Cs2PtSSe (Imm2, no. 44) | vdW-DF (remark: doubtful: it includes the strain energy of another functional's geometry) | heat of formation: -1.10 eV atom⁻¹
Pd8BiP3 (Cm) | HSE06 hybrid DFT | heat of formation: -0.56 eV atom⁻¹